First-principles data

formula  space group  case  functional  result  observed
Mn2RhB2  Cmmm, orthorhombic  -  r2SCAN meta-GGA  average DOS within approximately ±0.2 eV of the Fermi level 0.370 states/eV per atom; electron spin polarization in an energy window around E_F 23.76 %; largest single-site spin moment (m_max) 3.098 Bohr magnetons  -
LaCo2Si2  Fmmm, orthorhombic  -  r2SCAN meta-GGA  unit-cell parameter a 5.570 Å; lattice parameter b 5.572 Å; cell length c 10.33 Å; theoretical density 6.482 g/cm³; average nearest-neighbor distance ⟨d_NN⟩ 2.444 Å; average distance between Co and its 4 nearest neighbours 2.269 Å  -
K2GaCl5  I4mm, tetragonal  -  HSE06 hybrid DFT  calculated energy gap 4.9 eV  -
CaHgNi4  F-43m, cubic  -  r2SCAN meta-GGA  total magnetic moment per atom 0.2 μ_B/atom  -
silicon ditelluride  I-42d, tetragonal  uniaxial strain ∥ [001]: +1.6%  r2SCAN meta-GGA  lowest ω_opt(Γ) (< 0 if imaginary) 46.62 1/cm; κ_l,avg (300 K) 3.035 W/m-K; lattice thermal conductivity κ_⊥ (normal to c) at 300 K 2.735 W/m-K; c-axis lattice thermal conductivity at 300 K 3.635 W/m-K; isotopically pure lattice thermal conductivity κ_pure at 300 K, averaged over x, y and z 3.138 W/m-K  -
Sn2PbSiO8  C2/m, monoclinic  -  r2SCAN meta-GGA  mean bond length between the Pb site and its 6 nearest neighbours 2.160 Å  -
Sr4Te2BrCl3  Cm, monoclinic  -  DD-r2SCANH  calculated energy gap 4.8 eV  -
Al2Ga2SbAs3  Pmm2  -  r2SCAN meta-GGA  formation energy from the elements -0.4 eV per atom  -
In6NP5  Pmm2  -  GFN1-xTB (tight binding)  isotropic shear modulus μ (Hill approximation) 25.60 GPa; E_Hill 68.08 GPa; Poisson's ratio (Hill) 0.329; Vickers hardness (empirical model) 3.866 GPa; longitudinal wave velocity of the polycrystalline aggregate 4.598 km s⁻¹; isotropic aggregate V_S 2.319 km s⁻¹  -
K3H2F  Immm  at 3 GPa  r2SCAN+D3(BJ)  lowest ω_opt(Γ) (< 0 if imaginary) 109.7 1/cm; average high-frequency dielectric constant 2.430; long-wavelength refractive index n_∞ averaged over polarisation directions 1.559  -
Y3ScAg6  Amm2, orthorhombic  -  PET-MAD-S 1.6 (machine-learned potential)  formation energy from the elements -0.3 eV per atom  -
bismuth oxyfluoride  P6_3mc, hexagonal  -  r2SCAN meta-GGA  lowest ω_opt(Γ) (< 0 if imaginary) 50.81 1/cm; average high-frequency dielectric constant 5.398; long-wavelength refractive index n_∞ averaged over polarisation directions 2.323; linear birefringence (e-ray index minus o-ray index) 0.062  BiOF (zavaritskite, P4/nmm): refractive index 2.213 (at 589 nm)
Na2MgSiTe4  I-42m, tetragonal  with the lattice vectors of Na2MgSiSe4  r2SCAN meta-GGA  calculated lowest direct bandgap 0.831 eV  -
VRh  Cmmm, orthorhombic  -  PBEsol+DMFT  largest persistent d-electron local moment in the paramagnet 0.360 Bohr magnetons; largest instantaneous d-electron local moment 1.894 Bohr magnetons; quasi-particle mass in units of the bare band mass 1.389  -
Ca2NiPtN  P4/mmm, tetragonal  -  DFT (PBEsol)  cell volume per atom 17 Å³ per atom  -
RhPt2Al4  R-3m, rhombohedral  -  optPBE-vdW  average DOS within approximately ±0.2 eV of the Fermi level 0.171 states/eV per atom  -